At the PBEsol level, an individual W adatom on Ru(0001) in the presence of 0.25 ML of coadsorbed S (remark: the same calculation in r2SCAN+rVV10 missed its lab check on metal adatoms; the added element's arrangement is assumed) shows an adsorption energy from the free atom (negative if bound) of -7.380 eV.